According to WC, Al3GaB2As5P in Cm (remark: doubtful: it includes the strain energy of another functional's geometry) has an energy of mixing from GaAl3B2P6 and GaAl3B2As6 in the Cm structure of 17.99 meV/atom.